Calculated properties

| formula | symmetry | system | theory | remark | result | expt. |
|---|---|---|---|---|---|---|
| YSc2Pd3 | P4/mmm | (110) surface, 9.4 Å film | PBEsol | - | work function 3.42 eV | - |
| Ga5AlN6 | Pmm2 | Hg substituting for Ga (site 1 of 3), 1 in 20 | PBEsol | doubtful: the moment doesn't fit the electron count, so bands are partly filled on this k-mesh | total spin magnetic moment of the cell 0.697 μB; maximum local spin moment 0.135 μB | - |
| CaPtSiGe₂ | I4mm | - | LDA | doubtful: it includes the strain energy of another functional's geometry | enthalpy of formation -0.64 eV atom⁻¹ | - |
| Sb₂STe₂ | R3̄m | isolated sheet, 1 layer | TM | - | me* 0.11 m_0 | - |
| Y₂Sc₄Sn₃O₂ | I4/mmm | (1 0 1)-oriented surface, 8.5 Å film | optB88-vdW | doubtful: it includes the strain energy of another functional's geometry | surface formation energy 1.32 J/m2 | - |
| RbKAuSb | Amm2 | - | PBEsol | - | calculated largest gap near EF 0.940 eV; calculated energy gap between occupied and unoccupied states 0.940 eV | - |
| Mo₃SnS₆Se₂ | P3m1 | tin-site aluminum, 1 in 4 | BEEF-vdW | - | DOS within ~0.4 eV of EF 0.107 states/eV per atom | - |
| Zr₄RhCu₃ | R3̄m | - | PBEsol | - | DOS within ~0.4 eV of EF 0.867 states/eV per atom | - |
| Pd₃In | Pm3̄m | indium-site ruthenium, 1 in 8 | r2SCAN | doubtful | total spin magnetic moment of the cell 2.867 μB | - |
| Ge₂SbS₃ | P2₁/m | - | HSE06 | doubtful: it includes the strain energy of another functional's geometry | enthalpy of formation -0.14 eV atom⁻¹ | - |
| WRh3 | P63/mmc | (10-10) surface, 14.1 Å film | r2SCAN | - | surface formation energy 2.60 J/m2 | - |
| Tl2CdGeSe4 | I-42m | (001) surface, 16.7 Å film | HSE06 | - | calculated smallest valence-to-conduction band gap at the same k-point 0.462 eV | bulk Tl2CdGeSe4 (tetragonal, I-42m): band gap 1.71 eV |
| Zr₂TiNbN₄ | P4mm | - | PBEsol | without LO-TO splitting | highest Γ-point phonon frequency 631 cm⁻¹ | - |
| Mn₅Fe₂Ni₃ | P4/mmm | - | r2SCAN | doubtful: it relaxed to a cell whose proportions differ from the given one's by over 8% | elastic stiffness constant C13 119.3 GPa; elastic stiffness constant C33 147.4 GPa; elastic stiffness constant C44 140.8 GPa; maximum local spin moment 3.754 μB; ν_VRH 0.261 | - |
| Y₆Si₂PTe₃ | C2/m | neutral missing silicon atom, 36-atom cell | r2SCAN | - | average outward relaxation of the first-neighbor shell around the defect 0.089 Å; largest displacement magnitude among host-lattice atoms 0.106 Å | - |
| ScZrZn₂ | Cmcm | - | HSE06 | - | DOS within ~0.2 eV of EF 0.496 states/eV per atom | - |